Computed values

Calculations on a random mixed crystal of Co0.5Fe1.5MnAl in Fm-3m with DFT-r2SCAN (remark: The cell didn't keep the structure that is given, since it was strained by 9%, so its values are those of a distorted form) yield a mean sizes of spin moments in atomic spheres (Co) of 1.28 μB, a mean sizes of spin moments in atomic spheres (Fe) of 2.60 μB, a mean sizes of spin moments in atomic spheres (Mn) of 3.18 μB and a mean sizes of spin moments in atomic spheres (Al) of 0.13 μB. With DFT-HSE06, we obtain for a chromium interstitial defect (Cr_i) in alpha-antimony telluride (remark: further charges may be stable) a transition level above valence band (+2/+1) of 0.19 eV and a transition level below conduction band (+2/+1) of 0.26 eV. With r²SCAN with HSE06 band edges, we obtain for chromium on the copper site (Cr_Cu) in chalcopyrite CuBS2 an emission width at 300 K (electron capture at charge +1) of 0.21 eV. With r²SCAN with HSE06 band edges, we obtain for aluminum on the silicon site (Al_Si) in SrTiSiO5 in C2/c a transition level above valence band (+3/0) of 0.91 eV, a transition level below conduction band (+3/0) of 3.61 eV, a transition level above valence band (0/-1) of 1.07 eV and a transition level below conduction band (0/-1) of 3.45 eV.